Within DFT-PBEsol, the (10-11) face of Ta6Fe7 μ phase (4.1 Å thick film) is found to have an electron work function of 4.2 eV.
Within DFT-HSE06, the (1 0 0) face of TlSe-type In0.5Ga0.5Se (space group I4/mcm) (8.1 Å thick film) is found to have an electron work function of 5.2 eV.
The (1 0 1) face of TiZn (space group P4/mmm) (18.0 Å thick film) was studied in DFT-HSE06, where its electron work function equals 4.4 eV.
Within DFT-r2SCAN, the (1 0 0) face of Zr3Se2 (space group I4/mmm) (7.3 Å thick film) is found to have an electron work function of 3.6 eV.
The (110) surface of Sr2MgZn (space group P4/mmm) (8.2 Å film) was studied in r2SCAN+SOC, where its electron work function equals 2.7 eV.
Within DFT-PBEsol, the (0 0 1) face of ScRu4Sn6 (space group I-42m) (14.6 Å thick film) is found to have an electron work function of 4.7 eV.
Within SG4, the (101) surface of Hf2TiGe2 (space group P4/mbm) (9.8 Å film) is found to have an electron work function of 3.7 eV.
The (0 0 1) face of LaZr2Sn (space group Cmcm) (4.4 Å thick film) was studied in AM05, where its electron work function equals 2.6 eV.
Within mBEEF, the (1 0 1) face of NbRu3Ge2 (space group P4/mmm) (5.7 Å thick film) is found to have an electron work function of 4.5 eV.
The (1 1 0) face of Au3CuIn (space group P21/c) (8.7 Å thick film) was studied in DFT (LDA), where its electron work function equals 4.9 eV.
The (0 0 1) face of Ca3RhCu (space group Pmmn) (12.9 Å thick film) was studied in DFT-r2SCAN, where its electron work function equals 3.2 eV.
Within HSE03, the (11-20) face of Sc4RhAu2Ag (space group R-3m) (7.1 Å thick film) is found to have an electron work function of 3.6 eV.